DFT results

- monoclinic ordered PbSnS₁.₅Te₀.₅ (Cm): OFR2 cell volume per atom 26.8 A^3/atom